First-principles data

rev-vdW-DF2 run on HfSeTe (P63mc, #186) finished: formation energy per atom = -0.93 eV/atom
rev-vdW-DF2 run on MoS4Se4Sn2Zr (P3m1, #156) finished: formation energy per atom = -0.68 eV/atom
rSCAN run on PbBi2SnO6 (R3) (remark: doubtful: it includes the strain energy of another functional's geometry) finished: formation energy per atom = -1.40 eV/atom
revPBE run on ReTe2 (Pa-3) (remark: doubtful: it includes the strain energy of another functional's geometry) finished: formation energy per atom = 0.27 eV/atom
vdW-DF-C09 run on H2RbTl (P4/mmm, #123) finished: formation energy per atom = 0.05 eV/atom
DFT (PBE) run on Ca3PbF8 (Pm-3m) finished: formation energy per atom = -3.53 eV/atom
r2SCAN meta-GGA run on NbO6Pb2Zr (P4/mmm, #123) finished: formation energy per atom = -2.45 eV/atom
DFT (PBE) run on PbLaFe2O6 (R32) (remark: doubtful: it includes the strain energy of another functional's geometry) finished: formation energy per atom = -1.83 eV/atom
MACE-MPA-0+D3(BJ) (machine-learned potential) run on ordered CdSe0.5Te0.5 (Pmc21, #26) finished: formation energy per atom = -0.46 eV/atom
r2SCAN meta-GGA run on Li2NbO6Ta (R3, #146) (remark: doubtful: it includes the strain energy of another functional's geometry) finished: formation energy per atom = -2.92 eV/atom
PET-OMat-S (machine-learned potential) run on C5Si3 (P-43m, #215) finished: formation energy per atom = 0.15 eV/atom
DFT (PBE) run on Au2Li7N3 (R-3m, #166) finished: formation energy per atom = -0.34 eV/atom